First-principles data

Q: What does RPBE//rev-vdW-DF2 give for H₂O* → OH* + H*, Rh(111), 2.5 Me-amd nm⁻² precoverage (1.57 nm² cell, Me-amd: N,N'-dimethylacetamidinate) (remark: it binds differently on the clean surface; the clean surface's cell may differ in width)?
A: The TS energy shift, covered minus clean surface, gas-referenced is 0.16 eV.

Task: estimate the rev-vdW-DF2 result for the reaction Ru(CH2CHCH2)2(cod)* → Ru(CH2CHCH2)(cod)* + CH2CHCH2* on Ru(0001) precovered with 7.5 NH per nm² (1.59 nm² cell, cod: 1,5-cyclooctadiene) (remark: this method missed its lab check on clean surfaces' barriers; the layer has a lower arrangement that the search missed; it binds differently on the clean surface; the clean surface's value is doubtful).
Answer: TS energy shift, covered minus clean surface, gas-referenced 1.54 eV

Task: estimate the rev-vdW-DF2 result for the elementary step NH₃* + Br* ⟶ NH₂* + HBr* on Br-precovered Mo(321) at 6.3 Br per nm² (1.11 nm² surface supercell) (remark: this method missed its lab check on clean surfaces' barriers; it binds differently on the clean surface; the clean surface's value is doubtful).
Answer: TS energy shift, covered minus clean surface, gas-referenced 1.18 eV

Q: What does rev-vdW-DF2 give for the reaction N2* → 2 N* on Si-terminated NbSi2(10-12) precovered with 15.6 Si per nm² (1.53 nm² cell) (remark: this method missed its lab check on clean surfaces' barriers; the layer has a lower arrangement that the search missed; the barrier may be far too high, as the path may not begin at the reactant's lowest pose; the layer is metastable; it binds differently on the clean surface)?
A: The TS energy shift, covered minus clean surface, gas-referenced is 0.48 eV.